DFT results

According to WC, a freestanding sheet of TaPt$_3$S$_8$ (remark: doubtful: it includes the strain energy of another functional's geometry) has an alloy formation energy referenced to the corresponding TaS$_2$ and PtS$_2$ sheets of 99.61 meV atom⁻¹.